Calculated properties

With DFT-LDA, we obtain for MgCdAs4 (space group F222) a mixing energy relative to CdAs2 and MgAs2 in the I4122 structure of 0.017 meV per atom.